Simulation summary

Task: estimate the r²SCAN result for Sr3Ca12Zn (space group P4/mmm).
Answer: computed VBM–CBM gap 0.00 eV

Q: What does r²SCAN give for BaCaZnO3 (space group Cmcm, no. 63)?
A: The effective mass of holes in the c direction is 1.7 m_0, the a-axis hole effective mass is 2.7 m_0 and the hole mass along the b-axis is 4.5 m_0.